Calculated properties

| compound | system | method | remark | O 1s XPS binding energy shift vs. the mean over O atoms in the defect-free film [eV] |
|---|---|---|---|---|
| melt-quenched amorphous InGaZnO4 (quench rate 3 K/ps) | O atom (neighbours Ga at 1.82 Å (which has 4 O), Zn at 1.97 Å (3 O), Zn at 2.02 Å (5 O); 2.73 Å from the defect) at an O vacancy holding one H (charge +1; as H on metal; the missing O was bonded to 1 In, 1 Ga and 1 Zn; nearest metals In at 1.7 Å, Ga at 2.1 Å, Zn at 2.2 Å, Zn at 2.8 Å and Ga at 3.0 Å) | r2SCAN ΔSCF | not checked against measurements; a learned potential made the glass; without the cell's charged background, about 0.2 eV higher per unit of positive charge | -0.19 |